compound  space group  system  method  remark  result
CsWBr6  R-3m  +4.5% biaxial strain in the (0001) plane, other dimensions held  SevenNet-l3i5 (machine-learned potential)  -  energy relative to the unstrained cell 3.359 meV/atom; mean in-plane stress, positive in tension 0.249 GPa
monoclinic MgSr<sub>5</sub>O<sub>6</sub>  C2/m  biaxial ε<sub>∥</sub> = +2%, (100) plane  PET-MAD-S 1.6+D3(BJ) (machine-learned potential)  -  energy relative to the unstrained cell 7.411 meV/atom; mean in-plane stress, positive in tension 3.693 GPa
GeSi2  I-4m2  +1.2% uniaxial strain along [001]  r²SCAN  -  energy relative to the unstrained cell 1.133 meV/atom; uniaxial stress, positive in tension 1.527 GPa
tetragonal Al<sub>3</sub>InP<sub>2</sub>As<sub>2</sub>  P-4m2  under uniaxial strain of +2% in the [110] direction, other dimensions fixed  PET-OMAD-S (machine-learned potential)  -  energy relative to the unstrained cell 2.902 meV/atom; uniaxial stress, positive in tension 2.023 GPa
rhombohedral AlGa<sub>2</sub>BP<sub>4</sub>  R3m  biaxial ε<sub>∥</sub> = -0.75%, (11-20) plane  GFN1-xTB (tight binding)  -  energy relative to the unstrained cell 1.093 meV/atom; mean in-plane stress, positive in tension -1.201 GPa
tetragonal Al<sub>3</sub>GaP<sub>2</sub>Sb<sub>2</sub>  P-4m2  [001] axis strained uniaxially by +1%  r²SCAN+D4+SOC  -  energy relative to the unstrained cell 0.527 meV/atom; uniaxial stress, positive in tension 0.711 GPa
ε-indium(II) selenide  P-6m2  [0001] axis strained uniaxially by +2.4%  r²SCAN+D3(BJ)  -  energy relative to the unstrained cell 1.298 meV/atom; uniaxial stress, positive in tension 0.554 GPa
tetragonal Zn<sub>2</sub>CdMgS<sub>4</sub>  P-42m  biaxial ε<sub>∥</sub> = -1%, (001) plane  PET-OMAD-S (machine-learned potential)  -  energy relative to the unstrained cell 0.919 meV/atom; mean in-plane stress, positive in tension -0.697 GPa
ScCu4Cd  F-43m  -2.4% biaxial strain in the (110) plane  PET-MAD-S 1.6 (machine-learned potential)  -  energy relative to the unstrained cell 11.50 meV/atom; mean in-plane stress, positive in tension -5.584 GPa
cubic TaRbF<sub>3</sub>  Pm-3m  biaxial ε<sub>∥</sub> = -2.25%, (001) plane  GGA-PBEsol  doubtful  energy relative to the unstrained cell 6.228 meV/atom
tetragonal AcAgPH  P4/nmm  sheared by +2.4% between the [100] and [001] axes  SevenNet-0 (machine-learned potential)  -  energy relative to the unstrained cell 1.459 meV/atom; shear stress 1.038 GPa
CaMg2H6  P4/mmm  +1.6% biaxial strain in the (110) plane  GGA-PBEsol  -  energy relative to the unstrained cell 1.925 meV/atom; mean in-plane stress, positive in tension 1.624 GPa
trigonal SnSi<sub>7</sub>  P3m1  biaxially strained by +3.6% in the (0001) plane, cell otherwise fixed  PET-MAD-S 1.6 (machine-learned potential)  -  energy relative to the unstrained cell 31.83 meV/atom; mean in-plane stress, positive in tension 6.050 GPa
epsilon-bismuth trioxide  -  biaxial ε<sub>∥</sub> = +1.5%, (100) plane  r²SCAN  -  energy relative to the unstrained cell 2.275 meV/atom; mean in-plane stress, positive in tension 1.301 GPa
zincblende beryllium monoxide  -  biaxial ε<sub>∥</sub> = -1.5%, (001) plane  r²SCAN  -  energy relative to the unstrained cell 4.065 meV/atom; mean in-plane stress, positive in tension -6.055 GPa
orthorhombic La<sub>4</sub>O<sub>4</sub>TeS  Cmmm  biaxial ε<sub>∥</sub> = +1.6%, (100) plane  r²SCAN+D4  -  energy relative to the unstrained cell 4.849 meV/atom; mean in-plane stress, positive in tension 2.256 GPa